First-principles data

Ag4 In1 Mg3(11-20) (space group R-3m); r2SCAN; E_vac − EF: 4.24 eV
Hf4 O1(011) (space group Cmce); r2SCAN; E_vac − EF: 3.59 eV
ScPt2Si (space group Cmcm), (131) surface; r2SCAN; E_vac − EF: 4.28 eV
C2 Nb2 Ta1(01-15) (space group R-3m); r2SCAN; E_vac − EF: 4.05 eV
Ir2 Ni1 Si1(101) (space group I4/mcm); r2SCAN; E_vac − EF: 5.11 eV
As1 Pt1 Y1(0001) (space group P63/mmc); r2SCAN+rVV10; E_vac − EF: 2.38 eV
Co3 Si2 U1(001) (space group C2/m); r2SCAN+rVV10; E_vac − EF: 3.64 eV
Ta6W (space group R-3), (11-20) surface; r2SCAN+rVV10; E_vac − EF: 4.29 eV
Mo3 Si3 W2(301) (space group Ibam); r2SCAN; E_vac − EF: 4.46 eV
Nb1 P1 Sc1(210) (space group Pnma); r2SCAN; E_vac − EF: 3.76 eV
Al1 Au1 Ti1(11-24) (space group P63/mmc); r2SCAN+rVV10; E_vac − EF: 4.22 eV
Mn3Co4Ga (space group I4/mmm), (114) surface; r2SCAN; E_vac − EF: 4.52 eV
Fe3Rh4Si (space group I4/mmm), (100) surface; r2SCAN; E_vac − EF: 4.77 eV
Ni1 Te2 Ti1(010) (space group Cmce), without spin polarization; r2SCAN+rVV10; E_vac − EF: 4.75 eV
Hf1 Mo2 Nb6(310) (space group C2/m); r2SCAN; E_vac − EF: 4.51 eV
CuAl2-type Ta2Ni(101) (space group I4/mcm), without spin polarization; r2SCAN; E_vac − EF: 4.34 eV
Ge1 Hf1 V1(112) (space group I4/mmm); PBEsol; E_vac − EF: 4.36 eV
Au1 Sn3 Sr1(110) (space group I4mm); r2SCAN; E_vac − EF: 3.71 eV
Ni5Ge3 (space group C2/c), (131) surface, no spin; r2SCAN; E_vac − EF: 4.89 eV
YHf3N (space group Pm-3m), (221) surface; r2SCAN; E_vac − EF: 3.37 eV
La9In4 (space group I4/m), (101) surface; r2SCAN; E_vac − EF: 2.73 eV
Ti12SnSb3 (space group Pmmm), (122) surface; r2SCAN; E_vac − EF: 3.67 eV
Be1 Co1 Ta4(201) (space group P4/mcc), without spin polarization; r2SCAN; E_vac − EF: 4.13 eV
Ga1 Ge1 Sr1(10-14) (space group P63/mmc); r2SCAN; E_vac − EF: 3.44 eV